Si dangling bond (three O back bonds) near the SiO2/Si(001) interface (model 2), 2.6 Å into the amorphous SiO2 from interface 1, total charge 0, reaction: Si-H + NH3 → Si-NH2 + H2; r2SCAN + harmonic transition-state theory (remark: one path at one site in one model; only H's modes are counted; no tunnelling; not checked against measurements); hydrogen/deuterium rate ratio of the forward reaction at 125 °C 4.5; hydrogen/deuterium rate ratio of the forward reaction at 400 °C 2.6; kr,H/kr,D at 125 °C 1.5; kr,H/kr,D at 400 °C 1.8